Compound  Symmetry  System  Method  Remark  Result  measured
Mg4BrClI6  Cm  -  DFT-LDA  -  V/N 30 Å3/atom  -
Pt5NiSi3  Amm2  -  DFT-LDA  doubtful: it includes the strain energy of another functional's geometry  E_f -0.7 eV atom⁻¹  -
yttrium dicarbide  C2/m  -  r²SCAN+SOC  -  D(E) averaged from about 0.2 eV below to about 0.2 eV above E_F 0.095 states/eV per atom  -
Sr₆S₅Se  C2/m  +0.75% biaxial strain in the (001) plane  r²SCAN  -  V/N 28 Å3/atom  -
Ba2Bi2O5  P21/c  -  MACE-MPA-0+D3(BJ) (machine-learned potential)  without LO-TO splitting  highest phonon wavenumber at q = 0 (without LO–TO splitting) 570 cm⁻¹  -
BeZn₃Te₃S  Cm  -  r²SCAN  -  computed min. direct gap 2.065 eV  -
NbPtGe  P21/m  -  HSE  -  D(E) averaged from about 0.2 eV below to about 0.2 eV above E_F 0.320 states/eV per atom  -
CaRh₂Sn₂  Fmmm  -  DFT-LDA  -  D(E) averaged from about 0.4 eV below to about 0.4 eV above E_F 0.463 states/eV per atom  -
moissanite-6H (silicon carbide)  -  -0.5% biaxial strain in the (10-10) plane  r²SCAN  -  ε(0) 10  unstrained SiC (6H, P63mc): static permittivity = 10 (300 K)
K₄Pd₂S₅O  Cm  -  BLYP  doubtful: it includes the strain energy of another functional's geometry  E_f -0.7 eV atom⁻¹  -
ordered Al₀.₇₅In₀.₂₅As  P-43m  at 1.5 GPa  GGA-PBEsol  -  V/N 24 Å3/atom  -
Pt₃Zn  I4/mmm  -  GGA-PBEsol  -  D(E) averaged from about 0.2 eV below to about 0.2 eV above E_F 1.137 states/eV per atom; Fermi-surface average of v_F 2.593 10⁵ m/s  -